Relaxed structures from a DFT study of interstitial O near the interface of HfO2/SiO2 on Si(001)

They can include metastable forms and reference structures, such as a clean host or a free molecule. Learned potentials proposed many of the starting structures, and made any amorphous part.

A periodic cell (H4Hf33O131Si122, charge -1, net moment 1 μB), relaxed in HSE06:
290
Lattice="10.8885 0 0 0 10.8885 0 1.0762 -0.3654 37.9438" pbc="T T T"
O 2.877 2.728 0.229
Si 9.492 9.257 0.238
Si 4.059 3.845 0.262
Si 2.04 7.048 0.324
O 8.338 8.119 0.271
Si 1.619 1.718 0.417
Si 4.139 9.405 0.421
Si 7.533 1.785 0.545
Si 7.22 6.965 0.467
Si 9.202 3.565 0.607
Si 0.271 8.13 1.532
Si 2.855 0.052 1.633
Si 8.509 0.01 1.708
Si 5.7 2.772 1.653
Si 3.047 5.459 1.703
Si 5.657 8.187 1.74
Si 8.323 5.374 1.792
Si 0.117 2.749 1.859
Si 4.296 1.379 2.976
Si 1.582 4.153 3.05
Si 9.804 6.785 2.977
Si 1.546 9.518 2.987
Si 7.058 9.565 3.033
Si 4.355 6.797 3.112
Si 9.797 1.284 3.19
Si 6.943 4.097 3.151
Si 5.65 0.018 4.38
Si 2.943 2.735 4.374
Si 8.362 2.698 4.437
Si 0.227 5.477 4.43
Si 2.926 8.18 4.382
Si 8.422 8.154 4.362
Si 5.653 5.457 4.527
Si 0.27 10.82 4.489
Si 1.616 1.362 5.774
Si 6.994 1.354 5.775
Si 4.261 4.076 5.796
Si 9.745 4.082 5.763
Si 1.578 6.834 5.769
Si 7.068 6.826 5.789
Si 4.298 9.535 5.75
Si 9.747 9.485 5.788
Si 8.371 -0.015 7.11
Si 0.22 2.714 7.125
Si 5.643 2.718 7.135
Si 2.916 5.463 7.133
Si 5.67 8.179 7.13
Si 2.959 0.007 7.152
Si 8.399 5.436 7.155
Si 0.214 8.146 7.159
Si 9.721 1.349 8.469
Si 4.316 1.368 8.514
Si 1.564 4.102 8.479
Si 7.004 4.071 8.488
Si 4.299 6.802 8.484
Si 9.748 6.794 8.524
Si 1.577 9.519 8.489
Si 7.03 9.536 8.492
Si 11.06 -0.034 9.827
Si 2.951 2.771 9.83
Si 5.693 0.011 9.864
Si 8.345 2.69 9.851
Si 5.649 5.432 9.856
Si 11.097 5.425 9.878
Si 2.954 8.174 9.856
Si 8.369 8.164 9.866
Si 1.561 1.369 11.069
Si 9.681 4.068 11.187
Si 1.583 6.807 11.201
Si 6.988 6.807 11.206
Si 4.354 9.529 11.198
Si 7.019 1.342 11.284
Si 4.312 4.089 11.261
Si 9.702 9.522 11.254
Si 2.966 0.084 12.415
Si 11.052 2.636 12.438
Si 8.332 5.448 12.566
Si 2.959 5.501 12.593
Si 5.682 8.166 12.628
Si 11.102 8.152 12.566
Si 8.321 -0.064 12.691
Si 5.662 2.712 12.656
Si 1.518 4.038 13.697
Si 1.663 9.583 13.723
Si 9.771 1.296 13.921
Si 9.726 6.794 13.918
Si 4.267 1.312 13.956
Si 6.993 4.117 14.004
Si 4.25 6.903 14.027
Si 6.999 9.454 14.154
Si 2.588 2.527 15.093
Si 10.924 5.163 15.082
Si 0.546 0.142 15.165
Si 8.691 2.948 15.171
Si 3.272 8.751 15.206
Si 5.091 10.382 15.237
Si 5.821 5.742 15.33
O 1.543 1.365 15.537
Si 8.242 7.809 15.472
O 9.817 4.057 15.598
O 7.041 6.743 15.723
H 0.805 5.768 16.184
O 2.902 3.363 16.426
O 8.092 2.191 16.461
O 11.224 10.205 16.548
H 5.38 -0.095 16.637
O 2.482 8.599 16.642
O 5.055 5.397 16.705
O 8.941 8.037 16.918
Si 1.303 9.317 17.545
O 6.426 3.576 17.838
Si 7.79 2.712 17.987
Si 2.496 3.371 18.014
O 10.029 5.875 18.033
Si 5.256 4.649 18.142
O 0.998 3.979 18.199
Si 9.79 7.463 18.218
O 11.235 8.198 18.183
O 9.163 3.447 18.422
O 2.593 1.86 18.527
O 3.774 4.18 18.616
O 2.039 10.213 18.649
Si 10.408 4.464 18.79
O 7.348 1.458 18.852
O 5.856 5.597 19.283
Si 2.063 0.707 19.532
O 8.981 7.761 19.582
O 11.421 1.084 19.87
O 6.575 10.057 19.887
Si 7.47 0.503 20.153
O 9.065 0.189 20.252
O 10.493 4.643 20.35
Si 6.298 5.234 20.823
O 2.943 0.612 20.853
Si 10.287 0.931 20.994
O 7.702 4.503 21
Si 9.189 7.955 21.201
Hf 5.968 8.83 21.307
O 5.197 4.191 21.421
O 7.083 1.231 21.517
O 6.333 6.71 21.49
O 10.41 8.853 21.529
O 3.239 5.817 21.669
O 9.968 2.331 21.751
O 4.109 8.287 21.78
Hf 9.431 4.302 22.014
O 9.205 6.541 22.016
O 7.864 8.598 21.99
O 2.773 3.223 22.169
Si 3.834 4.422 22.225
O 1.536 7.701 22.199
O 10.766 0.187 22.347
Si 3.017 7.252 22.365
O 5.535 10.262 22.614
Hf 3.036 1.105 22.803
Hf 0.684 9.277 23.127
O 11.107 4.801 23.162
O 2.585 9.999 23.197
Hf 7.567 6.813 23.363
Hf 6.707 0.945 23.451
O 4.813 1.936 23.519
O 1.379 1.839 23.553
O 8.361 2.718 23.591
O 6.38 5.167 23.745
Hf 10.156 1.471 23.933
O 3.78 4.643 23.865
O 8.758 5.154 24.006
O 3.371 7.284 24.029
Hf 1.705 3.821 24.096
O 5.859 7.758 24.056
Hf 4.418 9.318 24.151
O 8.395 0.35 24.463
Hf 10.434 6.144 24.706
O 11.486 7.912 24.688
O 10.969 -0.239 24.763
O 8.764 7.597 24.784
O 3.543 0.42 25.042
Hf 7.425 3.861 24.985
Hf 4.993 6.024 24.956
O 5.969 10.344 25.034
O 10.924 3.019 25.226
O 6.6 1.926 25.37
O 1.365 5.529 25.398
Hf 4.515 2.302 25.576
O 2.638 3.045 25.789
O 5.497 4.137 25.936
Hf 2.161 7.366 26.021
O 3.711 8.839 26.035
Hf 7.339 -0.049 26.317
O 6.751 6.3 26.266
O 3.745 6.104 26.507
O 8.92 9.631 26.53
O 9.822 6.038 26.593
Hf 10.71 10.475 26.735
Hf 8.372 7.638 26.797
O 7.953 3.82 26.919
O 1.356 9.14 26.933
Hf 3.118 10.588 26.917
O 1.528 0.858 27.006
O 9.888 1.44 26.988
Hf 0.934 2.774 27.078
O 4.541 1.204 27.32
O 6.734 8.981 27.465
Hf 6.521 5.006 27.883
O 7.232 1.174 27.981
O 1.925 6.897 28.068
O 10.028 7.873 28.121
O 10.38 3.912 28.172
Hf 8.842 2.517 28.298
O 2.245 3.834 28.283
O 4.906 3.838 28.533
Hf 3.429 5.518 28.478
O 8.057 6.171 28.576
Hf 9.996 5.866 28.739
O 5.235 6.567 28.773
O 2.83 9.735 28.893
O 10.683 10.333 28.869
Hf 0.87 8.515 28.986
Hf 5.582 1.899 29.057
Hf 5.867 8.517 29.212
O 0.906 1.928 29.429
O 7.273 3.435 29.376
O 5.415 10.592 29.555
O 3.748 1.557 29.912
O 9.213 1.838 30.215
Hf 2.381 3.016 30.152
O 11.121 6.909 30.166
O 7.416 8.329 30.309
O 2.912 5.157 30.368
Hf 10.897 0.502 30.544
Hf 3.648 10.416 30.508
O 9.565 4.602 30.802
O 4.546 8.587 30.889
O 0.926 9.361 30.899
O 5.883 2.463 31.229
Hf 7.924 3.2 31.324
O 1.971 0.83 31.618
O 1.12 3.717 31.674
Si 7.739 8.453 31.874
O 3.554 3.419 32.045
Si 10.624 4.488 31.997
O 7.124 4.899 32.085
Hf 11.181 7.853 32.089
O 2.45 7.23 32.229
O 9.192 7.89 32.169
O 9.91 0.123 32.282
O 7.481 9.98 32.334
Hf 2.552 5.205 32.415
Si 4.856 2.6 32.473
O 7.858 1.743 32.682
O 11.264 5.814 32.656
O 6.566 7.592 32.7
O 3.26 9.844 32.729
Si 8.446 0.269 32.913
O 4.26 1.149 32.922
O 4.792 5.963 32.931
Hf 4.133 7.974 32.853
Si 2.766 0.468 32.99
Si 6.436 5.952 33.047
O 9.882 3.57 33.147
O 5.449 3.303 33.843
O 11.23 8.706 33.927
O 1.954 0.779 34.33
O 2.493 5.224 34.408
O 7.245 5.866 34.486
O 8.313 0.068 34.554
Si 10.049 3.433 34.77
O 3.512 7.65 34.791
O 11.565 2.885 35.182
O 8.873 2.495 35.343
Si 5.148 2.78 35.346
O 9.332 7.443 35.295
Si 10.826 8.126 35.342
O 3.531 2.507 35.405
O 9.666 4.891 35.359
Si 2.538 6.497 35.38
Si 7.863 1.243 35.544
O 6.254 1.582 35.541
Si 2 1.934 35.454
Si 8.527 6.055 35.455
O 1.042 7.028 35.773
O 5.461 3.775 36.629
O 10.829 9.21 36.614
O 1.91 1.225 36.931
O 2.96 5.91 36.871
O 7.875 6.014 36.966
O 8.162 0.763 37.071
H 10.796 3.648 37.249
H 5.862 9.617 37.163
O 4.116 7.918 37.935

A periodic cell (H4Hf33O130Si122), relaxed in r2SCAN:
289
Lattice="10.8885 0 0 0 10.8885 0 1.0762 -0.3654 37.9438" pbc="T T T"
O 2.859 2.748 0.125
O 8.32 8.129 0.172
Si 9.47 9.279 0.241
Si 4.046 3.865 0.256
Si 1.604 1.744 0.408
Si 2.021 7.066 0.357
Si 4.114 9.411 0.396
Si 7.208 6.98 0.461
Si 7.524 1.811 0.566
Si 9.193 3.592 0.586
Si 0.251 8.161 1.518
Si 2.839 0.07 1.6
Si 5.682 2.798 1.634
Si 8.5 0.032 1.701
Si 3.046 5.479 1.695
Si 5.643 8.209 1.712
Si 0.112 2.782 1.836
Si 8.317 5.402 1.771
Si 4.278 1.4 2.959
Si 1.571 4.18 3.047
Si 9.789 6.814 2.974
Si 1.535 9.549 2.976
Si 7.04 9.588 3.023
Si 6.933 4.126 3.135
Si 4.352 6.824 3.105
Si 9.793 1.314 3.178
Si 8.408 8.186 4.347
Si 5.635 0.046 4.361
Si 8.353 2.728 4.417
Si 2.933 2.761 4.356
Si 0.22 5.511 4.416
Si 2.917 8.209 4.362
Si 0.265 -0.033 4.474
Si 5.652 5.489 4.512
Si 4.286 9.565 5.741
Si 1.61 1.395 5.768
Si 6.983 1.387 5.758
Si 4.254 4.106 5.78
Si 9.735 4.115 5.751
Si 1.569 6.87 5.759
Si 7.061 6.859 5.785
Si 9.736 9.522 5.773
Si 2.952 0.041 7.14
Si 8.363 0.024 7.09
Si 0.213 2.752 7.108
Si 5.636 2.752 7.117
Si 2.911 5.498 7.111
Si 8.394 5.473 7.143
Si 0.206 8.185 7.142
Si 5.661 8.214 7.115
Si 4.312 1.404 8.505
Si 9.713 1.389 8.455
Si 1.559 4.143 8.464
Si 6.994 4.11 8.477
Si 4.289 6.838 8.473
Si 9.741 6.836 8.517
Si 1.567 9.555 8.482
Si 7.024 9.576 8.477
Si 5.687 0.044 9.849
Si 11.052 0.008 9.81
Si 8.339 2.734 9.83
Si 2.949 2.814 9.811
Si 5.642 5.475 9.842
Si 2.945 8.207 9.843
Si 11.099 5.472 9.859
Si 8.36 8.211 9.853
Si 1.558 1.413 11.051
Si 9.678 4.12 11.164
Si 1.577 6.847 11.205
Si 6.976 6.859 11.199
Si 4.348 9.559 11.191
Si 9.697 9.568 11.247
Si 7.015 1.383 11.264
Si 4.303 4.138 11.251
Si 2.963 0.122 12.384
Si 11.05 2.692 12.402
Si 8.339 5.513 12.534
Si 5.66 2.756 12.626
Si 2.956 5.545 12.6
Si 5.664 8.2 12.638
Si 11.098 8.205 12.561
Si 8.314 -0.013 12.678
Si 1.507 4.074 13.694
Si 1.659 9.641 13.721
Si 4.265 1.352 13.922
Si 9.768 1.367 13.891
Si 9.714 6.858 13.922
Si 7.002 4.171 13.956
Si 4.234 6.936 14.073
Si 6.987 9.513 14.152
Si 0.528 0.215 15.123
Si 2.592 2.546 15.05
Si 8.699 3.029 15.118
Si 10.917 5.222 15.057
Si 3.26 8.822 15.218
Si 5.081 10.441 15.232
Si 5.846 5.756 15.308
Si 8.212 7.871 15.463
O 1.547 1.406 15.597
O 9.814 4.125 15.648
O 7.032 6.785 15.758
H 0.798 5.848 16.155
O 8.067 2.271 16.415
O 3.002 3.385 16.382
O 11.121 10.254 16.5
H 5.353 -0.018 16.634
O 5.19 5.291 16.723
O 2.468 8.74 16.687
O 8.86 8.11 16.965
Si 1.209 9.4 17.497
Si 2.52 3.435 17.925
Si 7.838 2.673 17.959
O 1.012 4.054 18.048
O 9.964 5.93 18.044
O 6.386 3.387 18.062
Si 5.293 4.578 18.16
Si 9.751 7.526 18.199
O 11.199 8.239 18.168
O 9.172 3.479 18.43
O 2.525 1.941 18.507
O 3.772 4.214 18.632
Si 10.437 4.494 18.649
O 1.774 10.334 18.684
O 7.659 1.321 18.795
O 5.925 5.531 19.309
Si 1.92 0.835 19.493
O 9.025 7.812 19.649
O 6.677 10.053 19.935
O 11.341 1.388 19.977
Si 7.548 0.517 20.171
O 10.648 4.625 20.238
O 9.09 0.219 20.627
O 2.867 0.638 20.777
Si 6.35 5.155 20.834
O 7.786 4.477 21.094
Si 10.347 1.042 21.192
Hf 5.972 8.753 21.228
Si 9.201 7.992 21.254
O 6.948 1.357 21.422
O 5.244 4.121 21.462
O 6.357 6.64 21.516
O 4.106 8.213 21.508
O 3.26 5.774 21.664
O 10.346 8.943 21.718
Hf 9.649 4.443 21.868
O 7.837 8.539 22.047
O 9.902 2.356 22.133
O 9.293 6.551 22.057
O 2.753 3.201 22.161
Si 3.845 4.378 22.2
O 1.574 7.687 22.15
Si 3.074 7.251 22.283
O 11.167 0.281 22.371
O 5.53 10.152 22.596
Hf 3.003 1.045 22.688
O 11.233 4.823 23.166
Hf 0.78 9.211 23.155
O 2.722 9.943 23.239
Hf 6.559 0.898 23.281
Hf 7.555 6.753 23.339
O 4.735 1.824 23.467
O 1.575 1.83 23.782
O 6.357 5.16 23.77
O 3.808 4.607 23.865
O 8.798 4.848 23.956
O 3.455 7.311 23.964
Hf 10.468 1.39 24.121
O 8.481 0.779 24.151
Hf 1.8 3.839 24.157
O 5.935 7.749 24.183
Hf 4.491 9.361 24.314
Hf 10.44 6.036 24.737
O 11.51 7.816 24.696
O 8.79 7.415 24.773
O 10.997 10.498 24.804
Hf 4.962 6.019 24.969
O 6.15 10.469 25.018
O 6.686 2.146 25.079
O 3.639 0.32 25.168
Hf 7.358 4.067 25.217
O 10.969 3.029 25.311
O 1.408 5.484 25.464
Hf 4.521 2.249 25.601
O 2.712 3.033 25.861
O 5.417 4.104 26.033
Hf 7.634 0.306 26.099
Hf 2.17 7.333 26.076
O 3.745 8.807 26.136
O 6.867 6.032 26.249
O 8.791 9.605 26.324
O 3.773 6.12 26.546
O 9.827 5.902 26.613
O 9.592 1.228 26.77
Hf 8.333 7.581 26.8
Hf 10.622 10.268 26.82
O 1.402 0.787 26.948
O 1.384 9.099 26.955
Hf 3.067 10.567 27.008
O 7.957 3.745 27.053
Hf 1.039 2.751 27.176
O 4.491 1.247 27.366
O 6.738 8.589 27.513
O 7.181 1.168 27.89
O 10.056 7.925 27.978
Hf 6.542 4.944 28.079
O 1.931 6.863 28.106
O 10.393 3.791 28.154
Hf 8.87 2.401 28.347
O 2.302 3.807 28.314
Hf 3.456 5.496 28.552
O 8.104 6.135 28.638
O 4.92 3.798 28.662
Hf 10.023 5.785 28.724
O 5.272 6.468 28.859
O 10.639 10.33 28.877
Hf 0.864 8.473 29.035
O 2.758 9.739 28.968
Hf 5.586 1.847 29.114
Hf 5.904 8.457 29.275
O 0.935 1.879 29.363
O 7.327 3.35 29.414
O 5.439 10.537 29.548
O 3.753 1.505 29.932
O 11.063 6.886 30.121
O 9.243 1.764 30.234
Hf 2.393 2.967 30.205
O 7.463 8.283 30.347
O 2.868 5.125 30.391
Hf 10.921 0.461 30.605
Hf 3.684 10.368 30.564
O 9.593 4.561 30.715
O 4.518 8.525 30.893
O 11.734 9.322 30.922
O 5.889 2.424 31.229
Hf 7.942 3.167 31.402
O 1.95 0.811 31.607
O 1.098 3.628 31.691
Si 7.734 8.38 31.931
O 3.552 3.371 32.043
Si 10.61 4.441 31.958
O 7.091 4.873 32.043
O 2.421 7.181 32.23
O 9.174 7.777 32.224
Hf 11.159 7.81 32.161
O 9.91 0.091 32.305
O 7.493 9.912 32.371
Si 4.86 2.551 32.485
Hf 2.547 5.155 32.48
O 11.255 5.76 32.622
O 7.828 1.667 32.669
O 6.514 7.539 32.702
O 3.207 9.798 32.707
O 4.255 1.076 32.857
O 4.743 5.899 32.924
Hf 4.096 7.924 32.904
Si 8.44 0.212 32.961
Si 2.74 0.432 32.999
O 9.773 3.548 33.064
Si 6.397 5.893 33.057
O 5.459 3.266 33.827
O 11.203 8.71 33.923
O 1.927 0.749 34.321
O 2.452 5.192 34.435
O 7.214 5.809 34.47
O 8.302 0.041 34.585
Si 9.992 3.417 34.726
O 3.456 7.607 34.783
O 11.519 2.865 35.065
O 9.279 7.45 35.234
O 3.497 2.511 35.312
O 8.795 2.501 35.272
O 9.655 4.899 35.266
Si 1.964 1.937 35.437
Si 5.125 2.77 35.358
Si 8.5 6.045 35.449
Si 2.475 6.466 35.431
Si 10.77 8.135 35.358
O 6.209 1.543 35.522
Si 7.824 1.227 35.571
O 11.856 6.997 35.729
O 5.448 3.792 36.591
O 10.81 9.23 36.589
O 1.869 1.26 36.906
O 2.899 5.901 36.898
O 7.869 5.992 36.948
O 8.157 0.778 37.077
H 5.836 9.619 37.129
H 10.755 3.644 37.199
O 4.1 7.917 37.868
